Calculated properties

crystal & space group & theory & remark & result \\
\hline
Mn6CN2 & #162 & HSE & doubtful & ΔHf 0.1 eV/atom \\
Li2InGaSe2Te2 & C2 & SevenNet-l3i5 (machine-learned potential) & - & bulk modulus B 28 GPa \\